hybrid DFT (HSE06) predicts that a neutral Sn-on-Se antisite (next to 3 In and 1 Mg) in MgSnIn4Se8 in No. 160 (28-site supercell) has a DOS within ~0.4 eV of EF of 0.225 states/eV per atom.
DFT (r2SCAN) predicts that MgAu6 in P4/mmm has a DOS within ~0.4 eV of EF of 0.267 states/eV per atom.
TPSS predicts that NbN in Pm-3m has a DOS within ~0.4 eV of EF of 0.719 states/eV per atom.
hybrid DFT (HSE06) predicts that the neutral Ga vacancy (10-fold site) in Mg6Ga5N in No. 167 (24-site supercell) has a DOS within ~0.4 eV of EF of 0.193 states/eV per atom.